Computed values

## Mn3 Ni1 Pd1 Pt1 (Pmm2, orthorhombic)
PBE results
remark: not the ground state
density of states within about 0.2 eV of the Fermi level: 0.479 states/eV per atom
spin polarisation near the Fermi level: -37.67 %
largest spin moment on one atom: 3.889 μB